We ran rMS-RPBEl on the (001) surface of ScHfAg (No. 62) (18.1 Å thick) (remark: doubtful: it includes the strain energy of another functional's geometry) and found that its surface energy is 2.03 J/m2. We ran MACE-MPA-0 (machine-learned potential) on Zr2FePtSb2 (I-42d) and found that its bulk modulus is 151 GPa. We ran r2SCAN+SOC on the (10-10) surface of Sc6PtTe2 (No. 189) (13.4 Å thick) and found that its density of states within about 0.2 eV of the Fermi level is 1.040 states/eV per atom. When Ta_Zr in ZrCu5 (No. 191) (substitution level 1/6) is calculated with DFT-r2SCAN, the lattice constant a is 4.795 Å, the lattice constant c is 4.075 Å, the mean distance from the doped site to its 6 nearest neighbours is 2.708 Å and the change in volume per atom is -0.865 %. When a neutral Ti-on-Nb antisite (next to 1 Nb, 8 Ru, 1 Ta and 4 Ti) in TiTa2Nb3Ru6 (I4mm) (24-atom cell, from the pure elements) is calculated with PET-OMAD-S (machine-learned potential), the formation energy is -1.19 eV. When the (10-10) surface of Ca2CdO3 (P-3m1) (11.7 Å film) is calculated with rSCAN (remark: doubtful: it includes the strain energy of another functional's geometry), the surface energy is 1.99 J/m2. We ran DFT-HSE06 on ZrSnS4 (No. 4) and found that its calculated band gap is 1.55 eV. We ran HSE12s on Mn2CoS6 (No. 12) and found that its magnetic moment is 0.56 μB/atom. We ran DFT-HSE06 on the (10-10) surface of Hf2AlB6 (No. 191) (13.9 Å thick) (remark: doubtful: it includes the strain energy of another functional's geometry) and found that its surface energy is 3.56 J/m2. When a neutral W-on-Mg antisite in Mg2WRh3 (P4/mmm) (24-atom cell) is calculated with optPBE-vdW, the density of states within about 0.4 eV of the Fermi level is 0.532 states/eV per atom. We ran DFT-r2SCAN on Hf_La (8-fold site) in La4CuO7 (No. 12) (25% Hf doping) and found that its density of states within about 0.4 eV of the Fermi level is 0.000 states/eV per atom. We ran r2SCAN+rVV10 on CsLi2BiBr6 (No. 148) and found that its formation energy is -1.62 eV/atom. We ran DFT-r2SCAN on In_Sn in AgGaSnS4 (No. 82) (substitution level 1/5) and found that its lattice constant a is 5.791 Å, its lattice constant c is 10.15 Å, its mean distance from the doped site to its 4 nearest neighbours is 2.469 Å and its change in volume per atom is 0.125 %. When Cd_Sb (4-fold site) in Sr2Pd4PSb3 (No. 115) (substitution level 1/12) is calculated with DFT-HSE06 (remark: doubtful: it includes the strain energy of another functional's geometry), the substitution energy is 0.70 eV. When CdSnS2 (P4/mmm) is calculated with r2SCAN+rVV10, the lattice constant a is 3.963 Å and the lattice constant c is 5.582 Å. We ran DFT-HSE06 on Co substituting for Cr in L12 CrPt3 (Pm-3m) (1 in 8) (remark: doubtful) and found that its net spin moment of the cell is 26.39 μB. When the (010) surface of ZrTiMo2C4 (No. 12) (6.2 Å thick) is calculated with HISS, the calculated band gap is 0.00 eV. When Ir_Zr in Ruddlesden-Popper Ba2ZrO4 (substitution level 1/5) is calculated with DFT-HSE06, the calculated widest gap near the Fermi level is 1.989 eV, the calculated gap between filled and empty levels is 1.638 eV, the net spin moment of the cell is 1 μB and the largest spin moment on one atom is 0.684 μB. When Hf5MoSi4 (No. 83) is calculated with MS1, the density of states within about 0.4 eV of the Fermi level is 0.453 states/eV per atom. We ran DFT-PBEsol on NaMg2AlSe4 (No. 121) and found that its shear modulus (Hill average) is 11.37 GPa, its Young's modulus (Hill average) is 31.07 GPa, its elastic constant C11 is 66.20 GPa, its elastic constant C12 is 35.15 GPa and its elastic constant C13 is 37.34 GPa. When the (100) surface of Mg7Sn (No. 139) (6.7 Å thick) is calculated with BEEF-vdW, the density of states within about 0.2 eV of the Fermi level is 0.536 states/eV per atom. When the (100) surface of YHfSb (No. 129) (8.5 Å thick) is calculated with DFT-PBEsol, the work function is 3.75 eV. We ran DFT-HSE06 on P substituting for S (site 1 of 3) in Mg3HgS4 (Pmn21) (1 in 16) and found that its calculated widest gap near the Fermi level is 1.510 eV, its calculated gap between filled and empty levels is 1.358 eV, its net spin moment of the cell is 1 μB and its largest spin moment on one atom is 0.318 μB. We ran DFT-r2SCAN on WNi3Zn2 (No. 123) and found that its density of states within about 0.2 eV of the Fermi level is 0.544 states/eV per atom.